crystal  case  functional  result
first transition state in the aqueous cleavage of the Zn-O bond of Zn(OH)(H2O)2-OZn(OH)(H2O)2 (a cluster model of an oxide of In, Ga, Zn or Sn, such as IGZO or ITO) by H3PO4  3 further explicit waters, etchant at 1 mol/L, a path on which the metal first binds the new group; at this point: Zn-O forms  B3LYP-D4/C-PCM  zinc–oxygen separation along the forming bond 2.654 Å; angle between the incoming and leaving groups at the reaction center 76 degrees
reactant complex of the gas-phase ligand exchange Cu(dmap)2 + Zn(C2H5)2 → Cu(C2H5)(dmap) + Zn(C2H5)(dmap)  doublet; dmap: 1-dimethylamino-2-propoxide  ωB97X-D3(BJ)  Zn–O distance (bond formed in the reaction) 2.13 Å; Mayer bond index of the Zn-O bond that the reaction creates 0.21